amorphous InGaZnO4, O atom (neighbours Ga at 1.90 Å (which has 4 O), In at 2.13 Å (5 O), In at 2.14 Å (5 O); 2.67 Å from the defect) at an O vacancy (charge 0; the missing O was bonded to 1 In, 1 Ga and 1 Zn; nearest metals In at 1.8 Å, Zn at 1.9 Å, Ga at 2.3 Å, In at 2.9 Å and In at 3.5 Å)
functional: LAK on r2SCAN geometries
remark: such values missed their lab check; a learned potential made the glass
quadrupole coupling C_Q of ¹⁷O: 3.21 MHz
field-gradient asymmetry η: 0.65